With PET-MAD-S 1.6 (machine-learned potential), we obtain for the (11-20) face of Cd2MgS2Te [P3m1, no. 156] (6.4-Å-thick slab) a surface formation energy of 0.41 J m⁻². With DFT (r2SCAN), we obtain for the (101) face of SnBa4P [P4/mmm, no. 123] (13.7-Å-thick slab) a surface formation energy of 0.36 J m⁻².